Task: estimate the rev-vdW-DF2 result for the elementary step N2H4* → NH2NH* + H* on F-covered Mo(110) with 7.1 preadsorbed F atoms per nm² (lateral cell area: 1.12 nm²) (remark: this method missed its lab check on clean surfaces' barriers; the layer rearranges into a higher form than its reference, and a lower one may exist).
Answer: reaction barrier measured from the adsorbed reactant 0.93 eV, reverse activation barrier from the separately adsorbed products 1.56 eV and ΔE_a,app (covered − clean), with gas-phase reference states 0.25 eV

Task: estimate the optB88-vdW//rev-vdW-DF2 result for the reaction Ti(N(CH3)2)2(NH2)Cl* → Ti(N(CH3)2)2(NH2)* + Cl* on N/Ti-terminated TiN(100) (remark: the same calculation in rev-vdW-DF2 missed its lab check; the top lies below the separated reactants or products).
Answer: reaction barrier measured from the adsorbed reactant 1.07 eV

Q: What does RPBE//rev-vdW-DF2 give for the reaction SiI2* → SiI* + I* on Ni/Si-terminated NiSi(111) (remark: the surface itself rearranges; a bond is so stretched that an adsorbate may be little more than its pieces; the saddle has no imaginary mode on a rigid slab; the barrier may be too low, as DFT didn't follow the whole path)?
A: The reaction barrier measured from the adsorbed reactant is 0.02 eV.

Task: estimate the r2SCAN+rVV10//rev-vdW-DF2 result for the loss of one H atom from adsorbed CHCCC to the Ru(10-15) surface, leaving CCCC* and H* (remark: the same calculation in rev-vdW-DF2 missed its lab check).
Answer: reaction barrier measured from the adsorbed reactant 0.64 eV

Task: estimate the r2SCAN+rVV10//rev-vdW-DF2 result for the reaction Zn(C2H5)(dmap)* → Zn(dmap)* + C2H5* on Cu(111) (dmap: 1-dimethylamino-2-propoxide) (remark: the same calculation in rev-vdW-DF2 missed its lab check).
Answer: reaction barrier measured from the adsorbed reactant 0.23 eV and transition-state energy referenced to the vapour-phase reactant -1.75 eV

Task: estimate the RPBE//rev-vdW-DF2 result for the reaction Rh(CH2CHCHCH2)(Cp)* → Rh(CH2CHCCH2)(Cp)* + H* on Rh(211) precovered with 11.2 H per nm² (lateral cell area: 1.78 nm²).
Answer: reaction barrier measured from the adsorbed reactant 0.64 eV and transition-state energy referenced to the vapour-phase reactant 0.60 eV

Q: What does RPBE//rev-vdW-DF2 give for the loss of one O atom from adsorbed OOH to the W(110) surface, leaving OH* and O* (remark: the saddle is mainly another motion than the bond's breaking)?
A: The reaction barrier measured from the adsorbed reactant is 0.01 eV.

Q: What does rev-vdW-DF2 give for the elementary step Mo(NH3)F6* → MoF6* + NH3* on the Mo/N termination of β-Mo2N(001) (remark: this method missed its lab check)?
A: The reaction barrier measured from the adsorbed reactant is 0.98 eV.